When NiAl (CsCl prototype), Σ5 (210)[001] symmetric tilt GB, Cl on Ni site (areal solute density 1/0.73 nm⁻²) is calculated with RPBE (remark: not checked against measurements), the solute segregation energy to the energetically preferred site from a substitutional site in bulk NiAl (negative if bound) is -1.19 eV.